DFT results

Crystal	Case	Method	Remark	Harmonic normal-mode frequency [1/cm]
SiO2 (amorphous, surface OH: 4.1 nm⁻²)	loss peak (mostly the O-H stretch of OH bonded to Si; the higher in wavenumber of 2 such) in the infrared difference spectrum (after less before, reacting groups only, field normal to the surface, 20 cm-1 line width) of the step O-H* + SiMe3(OEt) → O-SiMe2(OEt)* + CH4, 1.5 nm² cell	r²SCAN+rVV10	such values missed their lab check in r2SCAN+rVV10; one small patch, and a learned potential made the glass; the product may have lower forms	3861